Calculated properties

Task: estimate the optB88-vdW//r2SCAN+rVV10 result for a full inhibitor layer of methoxytrimethylsilane (bound by SiMe3(OMe) + H* → SiC3H9* + CH4O) on amorphous HfO2 with 6.7 OH per nm² (1.19 nm² cell, 2.5 molecules per nm²) (remark: r2SCAN+rVV10 missed its lab check on layers' densities and losses; one patch of a glass that a learned potential made).
Answer: average reaction energy per molecule -0.44 eV and reaction energy for reinstating the most weakly bound molecule in the layer -0.32 eV

Q: What does ωB97X-D3(BJ) give for gaseous Ta(NtBu)F3⁻ (doublet, anion of: (tert-butylimido)trifluorotantalum)?
A: The Ta-N internuclear distance is 1.801 Å, the shortest distance from the central tantalum atom to a ligand fluorine atom is 1.943 Å, the longest Ta–F distance from the central atom to a ligand is 1.981 Å, the narrowest F–Ta–F angle is 89 °, the widest angle at tantalum between two Ta–F bonds is 142 ° and the smallest angle between Ta–F and Ta–N bonds at the same Ta atom is 104 °.

Q: What does HSE06 give for an As monovacancy in ZB GaAs (net spin 0 μB at charge +1 and 1 μB at charge 0) (remark: one charge is never the lowest (negative U))?
A: The (+1/0) thermodynamic transition level above the valence band edge is 0.91 eV and the (+1/0) thermodynamic transition level below the conduction band edge is 0.44 eV.

Task: estimate the RPBE//rev-vdW-DF2 result for splitting of Mo(CH₂CHCH₂)(CO)₂* into co-products Mo(CH₂CHCH₂)(CO)* and CO* on the (321) face of molybdenum (remark: the saddle has no imaginary mode on a rigid slab).
Answer: activation barrier relative to the adsorbed reactant 0.60 eV

Task: estimate the HSE06 result for Sn on Si's site next to interstitial H in alpha-quartz SiO2 (P3221) (charge 0, spin 1/2, about C1 symmetry, nucleus: Sn with 3 O at 1.94 to 2.01 Å, part of the defect and with the most spin).
Answer: site spin magnetisation (Voronoi-cell integration) 0.489 electrons, atomic s spin population ρs (PAW sphere) 0.302 electrons, PAW-sphere p spin population of the atom 0.121 electrons, Nd↑ − Nd↓ in the atom's PAW sphere 0.016 electrons and f-orbital spin population in the atom's PAW sphere 0.018 electrons

Q: What does r2SCAN give for a Ga atom (bonded to 5 O; 3.88 Å from the defect) at interstitial H (charge -1; as H on metal; nearest metals Ga at 1.6 Å, Zn at 1.8 Å, Ga at 2.9 Å, In at 3.0 Å and Ga at 3.2 Å) in InGaZnO₄ in the amorphous phase (remark: not checked against measurements; a learned potential made the glass; usually not the lowest form at this charge; without the cell's charged background, about 0.2 eV higher per unit of positive charge; with the core hole its sign may differ)?
A: The initial-state ΔBE(Ga 1s) vs. the Ga mean in the defect-free film is 0.06 eV and the Ga 1s BE shift (initial state only, same atom, defective minus pristine) is -0.26 eV.

Task: estimate the a collision-limit estimate on r2SCAN-D4//PBE0-D3(BJ) result for the gas-phase reaction MoF5 → MoF4 + F (remark: not checked against measurements).
Answer: log₁₀ of the upper-bound high-pressure-limit rate coefficient in s⁻¹ at 200 °C -29.6, log₁₀ of the upper-bound high-pressure-limit rate coefficient in s⁻¹ at 300 °C -21.5 and log₁₀ of the upper-bound high-pressure-limit rate coefficient in s⁻¹ at 400 °C -15.8

Task: estimate the RPBE//r2SCAN+rVV10 result for the reaction 1/2 N2(g) → N(surface) on N/Ru(0001) with 5.3 N atoms nm⁻² adsorbed on the originally clean surface (0.76 nm² cell) (remark: r2SCAN+rVV10 missed its lab check).
Answer: mean reaction energy between zero coverage and this coverage -0.46 eV and average reaction energy from 4.0 per nm² to this coverage 0.06 eV

Task: estimate the DD-PBE0 on r2SCAN+rVV10 geometries result for a periodic (111) heterostructure of alternating SrTiO₃ and LaScO₃ perovskite layers (1 and 1 cation planes in turn, stress-free, space group Pc) (remark: not checked against measurements).
Answer: calculated bandgap 4.72 eV

Task: estimate the r2SCAN result for an O atom (bonded to 2 Ga and 2 Zn; 3.95 Å from the defect) at an O vacancy (charge 0; the missing O was bonded to 2 In and 2 Ga; nearest metals In at 1.9 Å, Ga at 2.2 Å, In at 2.3 Å, Ga at 2.4 Å and In at 2.9 Å) in amorphous 3:2:1 indium-gallium-zinc oxide (remark: such values missed their lab check; a learned potential made the glass).
Answer: ¹⁷O C_Q 2.12 MHz and η (EFG) 0.27

Task: estimate the HISS result for an O vacancy holding two H in amorphous In-Zn oxide (In:Zn = 5:1) (remark: a learned potential made the glass; not checked against measurements).
Answer: σ of ε(+2/0) over sites 0.17 eV and std. dev. of ε(+2/0) across sites, each charge state taken after any hop to lower energy 0.16 eV

Q: What does ωB97M(2)//PBE0-D3(BJ) give for the gas-phase reaction ZnMe(OiPr) → Zn(OiPr) + Me (remark: the same calculation in ωB97M-V missed its lab check)?
A: The bond strength as the dissociation enthalpy at T = 298 K is 320.7 kJ/mol.

Task: estimate the r2SCAN result for a Ga atom (neighbours O at 1.84, 1.84 and 1.85 Å; H at 1.57 Å; nearest metal Ga at 3.08 Å; 1.57 Å from the defect) at interstitial H (charge -1; as H on metal; nearest metals Ga at 1.6 Å, Ga at 2.1 Å, Ga at 3.0 Å, Ga at 3.1 Å and Zn at 3.3 Å) in Ga-Zn-O in the amorphous phase (Ga:Zn at. ratio 5:1) (remark: such values missed their lab check; a learned potential made the glass; usually not the lowest form at this charge; includes a lasting rearrangement of the glass).
Answer: nuclear quadrupole coupling constant C_Q of ⁷¹Ga -13.4 MHz and η (EFG) 0.79

Task: estimate the r2SCAN-D4//PBE0-D3(BJ) result for the gas-phase reaction Hf(NMe2)3(NEtMe) → HfH(NMe2)3 + MeN=CHMe (remark: not checked against measurements).
Answer: enthalpy of reaction at 298 K 172.5 kJ/mol

Q: What does HSE06 on r2SCAN geometries give for R3m InGaZnO₄ with 11.1% of the Ga atoms replaced by Tl (1.4×10²¹ cm⁻³) (crystal with Ga and Zn in separate layers, periodic array of neutral dopants, at the undoped r2SCAN lattice, no spin-orbit coupling) (remark: not checked against measurements)?
A: The folding-corrected conduction band slope dE/dk relative to the undoped band's, at the energy one electron per dopant would fill up to is 0.95, the spectral weight retained by the unfolded CB at the energy that one electron per dopant would fill it to is 80 %, the Tl character of the CB (at EF for 1 e⁻ per dopant) is 17 % and the contribution of the replaced host atom to the conduction band before doping, at the Fermi level for one electron per dopant is 1.8 %.

Q: What does r2SCAN+rVV10 give for ZrCp(NMe2)3 adsorbed on bare CoSi2(111), ending in a Si-Co-Si trilayer (coverage 0.91 per nm², intact) (remark: not checked against measurements)?
A: The adsorption energy (negative if bound) is -2.76 eV.